DFT results

1. AlCuRh$_{14}$ [P4/mmm, No. 123], neutral Rh vacancy (site 5 of 5), 32-atom simulation cell: r2SCAN+D3(BJ) DOS within ~0.4 eV of E$_{F}$ 1.262 states/eV per atom
2. Pt$_{2}$YMg$_{4}$ [P4$_{2}$/mnm, No. 136]: r²SCAN DOS within ~0.4 eV of E$_{F}$ 0.495 states/eV per atom
3. CuCo$_{4}$Ru$_{2}$ [P3m1, No. 156], Ag-on-Ru substitution (site 2 of 4), 25% Ag doping: r²SCAN DOS within ~0.4 eV of E$_{F}$ 0.851 states/eV per atom, electron spin polarization in an energy window around E$_{F}$ -30.46 %, cell spin magnetic moment 14.27 μ_B, maximum local spin moment 1.957 μ_B
4. Rh2Si [Pnma]: DFT-LDA DOS within ~0.4 eV of E$_{F}$ 0.673 states/eV per atom
5. Sn$_{8}$Ge$_{7}$Si [P3m1, No. 156]: optB88-vdW (remark: doubtful) DOS within ~0.4 eV of E$_{F}$ 0.160 states/eV per atom
6. Zn$_{4}$Sc$_{3}$La [P4/mmm, No. 123], Ta-on-Sc substitution (site 2 of 3), substitution level 1/12: r2SCAN+D3(BJ) DOS within ~0.4 eV of E$_{F}$ 0.806 states/eV per atom
7. Ca2Ni4ZnP3 [C222], S substituting for P (5-fold site), 1 in 9: r²SCAN DOS within ~0.4 eV of E$_{F}$ 0.511 states/eV per atom
8. NiAg2Cu5 [Pmmm]: r2SCAN+rVV10 DOS within ~0.4 eV of E$_{F}$ 0.411 states/eV per atom
9. AuCuSn2 [P1]: HISS DOS within ~0.4 eV of E$_{F}$ 0.307 states/eV per atom
10. InAgAu$_{2}$Y$_{3}$Mg$_{2}$ [Cm, No. 8], Pt-on-Au substitution, substitution level 1/6: HSE DOS within ~0.4 eV of E$_{F}$ 0.551 states/eV per atom
11. IrBaS$_{2}$ [Cmcm, No. 63]: vdW-DF-cx DOS within ~0.4 eV of E$_{F}$ 0.507 states/eV per atom
12. Ge7C [R3m], neutral Ge vacancy (site 1 of 3), under -1.6% of biaxial strain in the (111) plane, 32-atom cell: GGA-PBEsol DOS within ~0.4 eV of E$_{F}$ 0.280 states/eV per atom
13. AlTa [P6$_{3}$/mmc, No. 194], neutral Ta interstitial, 36-atom simulation cell: SCAN+rVV10 DOS within ~0.4 eV of E$_{F}$ 0.470 states/eV per atom
14. HfCo6Si6 [P6/mmm], Fe substituting for Co, 5.56% Fe: v2-sregTM (remark: doubtful: the cells may differ in a second way, such as a distortion that only some of them made, so their differences needn't come from the stated change) DOS within ~0.4 eV of E$_{F}$ 0.514 states/eV per atom
15. body-centered cubic Au, substitutional Al, substitution level 1/32: r²SCAN DOS within ~0.4 eV of E$_{F}$ 0.278 states/eV per atom
16. ScY$_{3}$La$_{3}$Se$_{8}$ [R-3m, No. 166]: GGA-PBEsol DOS within ~0.4 eV of E$_{F}$ 0.500 states/eV per atom